bare TiN(100) surface, surface Ti atom (bonded to H and 5 N; 0.1 Å above the adsorbate-free surface's top heavy atom) beside the adsorbed product of the step N2H4 → NHNH2* + H* (N2H4 dissociates at a bond to H), θ = 0.86 nm⁻² / PBEsol ΔSCF on r2SCAN+rVV10 geometries (remark: its lab check passed, but had no case like this; the program warned about the relaxation's electronic state; its calibration, in a metal, may not carry over; the product may have lower forms) / Ti 2p3/2 core-level binding energy relative to EF (calibrated against one experimental peak) 454.90 eV
bare anatase TiO2(101), surface Ti atom (bonded to 5 O, and to N of the adsorbate; 0.7 Å below the adsorbate-free surface's top heavy atom) beside intact adsorbed pyridine, coverage 0.86 per nm² / PBEsol ΔSCF on r2SCAN+rVV10 geometries (remark: its calibration, in a metal, may not carry over; less sure for a transition metal in a compound) / Ti 2p3/2 binding energy (referenced to the vacuum level of the adsorbate-free surface, calibrated to one measured line) 462.97 eV
bare, unpassivated (001) surface of the C54 polymorph of TiSi2, surface Ti atom (bonded to 8 Si, and to N of the adsorbate; 0.1 Å above the adsorbate-free surface's top heavy atom) beside intact adsorbed W(NtBu)2(NMe2)2, θ = 0.64 nm⁻² / PBEsol ΔSCF on r2SCAN+rVV10 geometries (remark: its lab check passed, but had no case like this; the thin slab distorts; the surface is metastable, as it has a lower form; partly dissociated, with a bond stretched by over 18%; its calibration, in a metal, may not carry over; a bond of the surface opens) / Ti 2p3/2 core-level binding energy relative to EF (calibrated against one experimental peak) 454.02 eV